Simulation summary

| compound | system | theory | remark | Ti 2p CLS vs. the same atom with the defect absent [eV] | Ti 2p ΔBE, initial-state part (with defect minus without, same atom) [eV] | final-state component of the Ti 2p CLS vs. the same atom in the defect-free cell [eV] |
|---|---|---|---|---|---|---|
| amorphous HfO2 sandwiched between TiN(001) electrodes | Ti atom (bonded to 1 O at 1.89 Å and 5 N at 2.05 to 2.16 Å; bonded to the added O; in the electrode's outer plane) at interstitial O (1.7 Å into the amorphous HfO2 from the electrode's outer plane) in a stack | PBEsol ΔSCF on r2SCAN geometries | atoms' shifts narrowly missed their lab check; one small model of the interface; the stack has a lower, rebuilt form; includes a wider rearrangement of the stack; atoms move off their sites | 0.10 | -0.04 | 0.14 |